Task: estimate the r²SCAN result for monoclinic Y<sub>2</sub>CuAl<sub>3</sub> (space group Cm, No. 8).
Answer: average volume per atom 20.3 A^3/atom